Simulation summary

crystal, system, method, remark, shortest W-W bond distance [Å], maximum W–W bond length [Å], W–O bond length to the adsorbate [Å]
bare W(110), "surface W atom (bonded to 10 W, and to O of the adsorbate; 0.2 Å above the adsorbate-free surface's top heavy atom) beside reacted WOCl4 (split into ClOW (on W) and 3 × Cl (on W)), coverage 0.88 per nm²", r2SCAN+rVV10, other products may be lower, 2.69, 3.28, 1.97